formula & space group & system & theory & remark & result \\
\hline
Cu2 Mo1 Te4 & I-42m & - & rev-vdW-DF2 & without LO-TO splitting & maximum zone-center phonon frequency (no LO-TO splitting) 269 cm^-1 \\
In3GaAs3P & P4/mmm & -1.2% biaxial strain in the (001) plane & LDA & - & theoretical band-gap energy 0.00 eV \\
In1 Pd1 & Pm-3m & +2.4% biaxial strain in the (110) plane & r2SCAN & doubtful: two programs disagree under PBEsol & refractive index at a wavelength of 193 nm 1.491 \\
Mo3 Ta4 W2 & P-3m1 & - & r2SCAN & - & volume per atom 16.7 Å³ per atom \\
I1 K1 Ni1 O6 & P312 & -1.2% uniaxial strain along [0001] & vdW-DF-C09 & - & electron effective mass m* 2.56 m_e \\
Mg1 S3 Se2 Zn4 & Imm2 & - & PBEsol & - & volume per atom 21.1 Å³ per atom \\
Hg1 O2 Zn1 & R-3m & -2.4% biaxial strain in the (10-10) plane & PBEsol & doubtful: a label or description may not fit the structure that was computed & theoretical band-gap energy 0.84 eV \\
Au1 Ir3 Y4 & P4/mmm & - & r2SCAN & - & volume per atom 20.7 Å³ per atom \\
Ba2LaAcO4Cl2 & Amm2 & - & r2SCAN & - & volume per atom 23.6 Å³ per atom \\
Cd1 Se4 Te1 Zn4 & R3m & - & HSE06 & - & theoretical lowest direct band-gap energy E_dir 0.694 eV \\
Y2PdZn & P4/mmm & - & PBEsol & - & θD^el 273.5 K \\
Al1 Cu1 F5 & Immm & - & optB88-vdW & doubtful: it includes the strain energy of another functional's geometry & formation energy -2.83 eV per atom \\